Computed values

Within hybrid DFT (HSE06), RbMg2Hg2As3 (Pmmm) is found to have a computed band gap of 0.49 eV.

Within DFT (r2SCAN), a (110)-oriented LaO surface (I-43m, cubic) (10.5 Å thick film) is found to have a surface energy σ of 0.75 J/m2.

a (001)-oriented LaFeAl4 surface (Pmma, orthorhombic) (13.8 Å thick film) was studied in AM05 (remark: doubtful: it includes the strain energy of another functional's geometry), where its surface energy σ equals 1.32 J/m2.

Cd substituting for Ag in Sr6AgCu (P-31c) (1 in 4) was studied in DFT (r2SCAN), where its density of states within about 0.4 eV of the Fermi energy equals 0.925 states/eV per atom.

YSc4In3N8 (P2/m, monoclinic) was studied in DFT (r2SCAN), where its a equals 7.918 Å, its unit-cell parameter b equals 3.273 Å and its cell parameter along the c axis equals 8.033 Å.

Within DFT (LDA), Na substituting for Mo in WC-type MoN (P-6m2) (1 in 27) is found to have a density of states within about 0.4 eV of the Fermi energy of 0.505 states/eV per atom.

Within DFT-PBEsol, FeCo2Ni4 (R3m, rhombohedral) is found to have a density of states within about 0.4 eV of the Fermi energy of 1.163 states/eV per atom, a DOS spin polarization near EF of -56.60 % and a maximum spin magnetic moment on a single atom of 2.443 μB.

Within DFT (r2SCAN), Ga_Ge in Pd7AlGe2 (I4/mmm, tetragonal) (1 of 6 replaced) is found to have an a of 4.005 Å, a cell parameter along the c axis of 19.44 Å, a ⟨dNN⟩ (dopant site, 8-fold coordination) of 2.517 Å and a change in average atomic volume of -0.029 %.

The (010) surface of Y2Zr2O7 (C2/m) (14.1 Å film) was studied in hybrid DFT (HSE06), where its ionization potential equals 6.69 eV.

Within hybrid DFT (HSE06), a neutral Pb interstitial in PbSn4Te5 (C2/m) (30-atom cell, from the pure elements) (remark: doubtful: it includes the strain energy of another functional's geometry) is found to have a defect formation energy of 2.02 eV.

Within DFT-PBEsol, V_In[0] in Pd8In2Bi (P4/mmm, tetragonal) (supercell size: 33 atoms) is found to have a density of states within about 0.4 eV of the Fermi energy of 0.669 states/eV per atom.

Within SevenNet-0 (machine-learned potential), O_F (6-fold site) in Cs2RbTiF6 (I4/m, tetragonal) (1 of 18 replaced) is found to have an energy of substitution of -0.30 eV.